Simulation summary

1. Li2AgPS4 (Pmn21, orthorhombic): DFT-r2SCAN energy above hull 0.0 meV/atom, cohesive energy 3.47 eV/atom, density 2.90 g/cm³
2. lanthanum rhodium oxide (La2Rh2O7) (Fd-3m, cubic): DFT-r2SCAN formation energy -2.2 eV per atom